Calculated properties

Q: What does PBEsol give for NaCdP in P63mc?
A: The bulk modulus K is 33 GPa.